Computed values

NaAgO2 in P2_1/c | HSE06 | computed band gap: 2.01 eV